Calculated properties

PET-OMat-S (machine-learned potential) gives L12 MnNi3 ([110] axis strained uniaxially by +2%) a lowest zone-center optical phonon frequency (negative if imaginary) of 198.1 cm-1.
r2SCAN gives BaZn2SiSn (I4mm) a mean atomic volume of 23.1 Å^3/atom.
HSE12 predicts that Au6LiAg (Cmmm, #65) has a calculated band gap of 0.00 eV.
HSE06+D3 gives zirconium(IV) chloride (I-42m, #121) (under 4 GPa) a calculated E_g^dir of 5.437 eV.
WC predicts that CdZn3S3Te (Cm, #8) ([100] axis strained uniaxially by +1.5%) has a strain energy E_s of 0.963 meV per atom and a uniaxial stress (tension positive) of 0.910 GPa.
HSE06 gives iron monoboride (Cmcm, #63) (under biaxial strain of +2.4% in the (001) plane) (remark: doubtful: the cells may be in different spin or electronic states, so their differences needn't come from the stated change; without LO-TO splitting) a highest phonon wavenumber at q = 0 (without LO–TO splitting) of 915 cm-1.
PBEsol gives Zn2Sn2GeO8 (C2) (remark: doubtful) a directionally averaged hole effective mass (harmonic mean) of 3.198 m_e.
r2SCAN gives Zn2Hg4Se5Te (P3m1, #156) (under biaxial strain of +3% in the (10-10) plane) a calculated band gap of 0.00 eV.